Calculated properties

We ran LDA+U on GdGa3O6 (space group R3) (-2.4% uniaxial strain along [0001]) and found that its net spin moment is 0.70 μ_B/atom.